DFT results

## Y/InAs(110)
r²SCAN with HSE06 band edges results
remark: this method failed a lab check: a barrier's change between two contacts on one III–V crystal; this method failed a lab check: a barrier's change between two nitrides or other such compounds on Si or Ge
n-type barrier height: -0.533 eV
p-type barrier height: 0.782 eV

## Fm-3m LaBi(100) on Pbcn CaB2O4(101)
r²SCAN+rVV10 results
remark: this method failed a lab check: work of separation
W_sep: 0.597 J m-2

## Heusler Ni2HfGa
r²SCAN results
formation energy per atom: -0.55 eV atom⁻¹

## P63/mmc Mg(0001) on P63/m Si3N4(11-20), fit 3
r²SCAN+rVV10 results
closest atomic contact across the interface: 1.98 angstrom
interfacial dipole: -4.04 eV

## F-43m CdTe(110) grown on P4_2/mnm SnO2(100)
r²SCAN+rVV10 results
W_sep: 0.709 J m-2
closest atomic contact across the interface: 2.24 angstrom
interfacial dipole: -1.25 eV

## R-3 ZnTiO3(0001) grown on P6_3/mmc Al5C3N(0001)
r²SCAN+rVV10 results
W_sep: 1.11 J m-2
closest atomic contact across the interface: 1.98 angstrom
interfacial dipole: 0.274 eV

## Pt3Sn(111)–InSe monolayer interface
r²SCAN+rVV10 results
work of adhesion W_adh for rigid separation: 0.577 J m-2
height of the monolayer above the substrate surface: 2.85 angstrom
work function Φ of the contact: 5.10 eV
vacuum level change (sheet-covered minus bare surface): -0.362 eV

## P63/mmc TiSe(10-10) on P63/mmc InSe(0001)
r²SCAN+rVV10 with HSE06 band edges results
remark: this method failed a lab check: a barrier's change between two metals on one substrate
n-type barrier height: -0.359 eV
p-type barrier height: 1.48 eV

## ZnO–Mg0.1875Cd0.1875Zn0.625O heterointerface (substrate: ZnO(10−10))
HSE06+SOC results
remark: this method failed a lab check: barrier for holes
valence band offset E_v(ZnO) − E_v(Mg0.1875Cd0.1875Zn0.625O): 0.153 eV

## R-3m SrSn2As2(0001) grown on P-3m1 Co2AlSi2(01-11)
r²SCAN+rVV10 results
W_sep: 1.12 J m-2
closest atomic contact across the interface: 2.46 angstrom
contact potential across the interface: -0.938 eV

## MoSe2 on GaSe
r²SCAN+rVV10 with HSE06 band edges results
conduction band offset E_c(MoSe2) − E_c(GaSe): -0.462 eV

## P-3m1 Ta2C(0001) grown on Cmce CoGe2(201)
r²SCAN+rVV10 results
W_sep: 4.52 J m-2
closest atomic contact across the interface: 2.50 angstrom
contact potential across the interface: 0.216 eV

## F-43m GaP(110) on P63mc AlN(11-20)
r²SCAN+rVV10 results
W_sep: 1.21 J m-2
closest atomic contact across the interface: 1.82 angstrom
interfacial dipole: 0.990 eV

## β-Ga2O3–β-Al0.75In0.25GaO3 heterointerface (substrate: β-AlGaO3(010))
a dielectric-dependent hybrid+SOC results
remark: this method failed a lab check: barrier for holes
valence band offset E_v(β-Ga2O3) − E_v(β-Al0.75In0.25GaO3): -0.0838 eV

## a-Sc0.6Ti0.4O1.24N0.31/4H-SiC
r²SCAN with hybrid band edges results
remark: a learned potential made the glass
valence band offset (barrier for holes): 1.25 eV

## Pm-3m CsBr(110) grown on F-43m GaAs(100)
r²SCAN+rVV10 results
W_sep: 0.337 J m-2
closest atomic contact across the interface: 2.52 angstrom
interfacial dipole: -1.22 eV

## Fd-3m Si(110) on Cc Cu2GeS3(010)
r²SCAN+rVV10 with HSE06 band edges results
valence band offset E_v(Si) − E_v(Cu2GeS3): 0.249 eV
conduction band offset E_c(Si) − E_c(Cu2GeS3): 0.135 eV

## Ia-3 Tm2O3(110) grown on R3m InSe(0001)
r²SCAN+rVV10 results
W_sep: 0.401 J m-2
closest atomic contact across the interface: 2.87 angstrom
interfacial dipole: -0.228 eV

## Pm-3m Pd3Sn(111) grown on R-3m Sb2Te3(0001)
r²SCAN+rVV10 results
remark: this method failed a lab check: work of separation
W_sep: 1.01 J m-2

## monolayer HfSe2 on NbN(100)
r²SCAN+rVV10 with HSE06 band edges results
remark: this method failed a lab check: a barrier's change between two contacts, against spectra
n-type barrier height: 0.163 eV
p-type barrier height: 0.973 eV

## P63/mmc Nb4AlC3(0001) on P21/c Pt5Se4(001)
r²SCAN+rVV10 results
W_sep: 3.04 J m-2
closest atomic contact across the interface: 2.58 angstrom
contact potential across the interface: -0.777 eV

## R3m BaTiO3(11-20) grown on I4_1/amd CaCrO4(101)
r²SCAN+rVV10 results
W_sep: 1.02 J m-2
closest atomic contact across the interface: 2.10 angstrom
interfacial dipole: -0.773 eV

## P4/nmm AgLaOS(001) on Fd-3m Ge(110), fit 3
r²SCAN+rVV10 with HSE06 band edges results
valence band offset E_v(AgLaOS) − E_v(Ge): -0.755 eV
conduction band offset E_c(AgLaOS) − E_c(Ge): 0.968 eV

## R-3m NaLuS2(10-14)/Fm-3m CaS(100) heterojunction
r²SCAN+rVV10 with HSE06 band edges results
valence band offset E_v(NaLuS2) − E_v(CaS): 0.107 eV
conduction band offset E_c(NaLuS2) − E_c(CaS): -0.0407 eV

## PtSeS/MoTe2 vdW heterojunction
r²SCAN+rVV10 with HSE06 band edges results
remark: this method failed a lab check: barrier for holes
valence band offset E_v(MoTe2) − E_v(PtSeS): 1.44 eV

## Pnma PdSi(011) grown on Cmcm LaRh(010)
r²SCAN+rVV10 results
W_sep: 2.60 J m-2
closest atomic contact across the interface: 2.26 angstrom
contact potential across the interface: 2.06 eV

## I4/m Nb5Te4(100) grown on Fm-3m CeO2(110)
r²SCAN+rVV10 results
closest atomic contact across the interface: 1.92 angstrom
interfacial dipole: 0.820 eV

## I4_1/a HfGeO4(001) grown on P2/c ZnWO4(010)
r²SCAN+rVV10 results
W_sep: 0.917 J m-2
closest atomic contact across the interface: 2.24 angstrom
interfacial dipole: 0.829 eV

## Ti5Ge3/Ge(001)
r²SCAN results
interface energy per unit area: 0.961 J m-2

## Im-3m Na(100) grown on P4_2/mnm MgF2(100), coincidence cell 4
r²SCAN+rVV10 results
closest atomic contact across the interface: 2.22 angstrom
interfacial dipole: -0.432 eV

## Pmn21 Cu2HgSiSe4(010) on P-3m1 SrMg2As2(10-11)
r²SCAN+rVV10 results
W_sep: 0.528 J m-2
closest atomic contact across the interface: 2.33 angstrom
interfacial dipole: 0.833 eV

## Hg0.25Zn0.75S0.375Se0.625–Hg0.3125Zn0.4375Cd0.25S0.9375Se0.0625 heterointerface (substrate: Zn0.125Mg0.875S(001))
HSE06+SOC results
conduction band offset E_c(Hg0.3125Zn0.4375Cd0.25S0.9375Se0.0625) − E_c(Hg0.25Zn0.75S0.375Se0.625): -0.317 eV
valence band offset E_v(Hg0.25Zn0.75S0.375Se0.625) − E_v(Hg0.3125Zn0.4375Cd0.25S0.9375Se0.0625): 0.378 eV
calculated band gap of Hg0.25Zn0.75S0.375Se0.625: 1.72 eV
calculated band gap of Hg0.3125Zn0.4375Cd0.25S0.9375Se0.0625: 1.78 eV